Computed values

Within HSE06 hybrid DFT, a neutral native P interstitial in AsGa₂In₅P₆ (R3m) (42-atom cell) is found to have a calculated largest eigenvalue gap in the neighborhood of the Fermi level of 0.335 eV and a calculated energy separation between the highest filled and lowest empty states of 0.000 eV. Within optPBE-vdW, W substituting for Ca in scheelite-type CaMoO4 (I41/a) (1 in 4) (remark: doubtful: the moment doesn't fit the electron count, so bands are partly filled on this k-mesh) is found to have a net spin magnetisation per cell of 1.406 μ_B and a maximum local spin moment of 0.790 μ_B. The (100) surface of RuN2 (Pnnm) (4.1 Å film) was studied in PBEsol+DMFT, where its maximum PM-phase persistent d-shell moment equals 0.203 μ_B, its largest instantaneous d-shell moment m_inst equals 1.579 μ_B and its quasiparticle mass enhancement factor m*/m_b equals 1.232. Al₁₂AuPtSr₂ (I4/mmm) was studied in PET-MAD-S 1.6 (machine-learned potential), where its polycrystalline shear wave velocity equals 3.216 km s⁻¹ and its Debye temperature from elastic constants equals 390.0 K. Ge substituting for Sn in CaIn₂Pd₄Sn (R3̄m) (14.3% Ge) was studied in r²SCAN+D3(BJ)-ATM, where its electronic density of states near the Fermi level (within about 0.4 eV) equals 0.313 states/eV per atom. A neutral Pb-site vacancy (site 1 of 3) in Pb₅Se₃Te₂ (Immm) (30-atom cell, from the pure elements) was studied in r2SCAN meta-GGA, where its formation enthalpy equals 2.25 eV. A neutral Pt-site vacancy (site 3 of 4) in NbPt₉Zn₂ (P4/mmm) (24-atom cell) was studied in r2SCAN meta-GGA, where its mean outward NN displacement Δr around the defect equals -0.025 Å and its maximum atomic displacement in the host lattice equals 0.054 Å. Within HSE06 hybrid DFT, the CdO₃Sr₂ (101̄0) surface (P3̄m1) (12.3 Å film) is found to have a calculated smallest direct gap of 2.656 eV.